Within r2SCAN, Si₃Ge₂C₇ in Cm is found to have a mean distance from Si to its 3 nearest neighbours of 2.059 Å and a mean distance from Ge to its 3 nearest neighbours of 2.088 Å.